{"formula": "Y2BiSbS6", "sg": "Pm", "xc": "SevenNet-0 (machine-learned potential)", "formation energy [eV/atom]": -1.2}
{"formula": "hexagonal magnesium boronitride", "case": "+1.6% biaxial strain in the (10-10) plane, other dimensions held", "xc": "HSE06 hybrid DFT", "mean NN distance [Å]": 1.753, "shortest N–neighbor distance in the first coordination shell [Å]": 1.341, "longest center-to-vertex distance in the N coordination polyhedron [Å]": 2.069}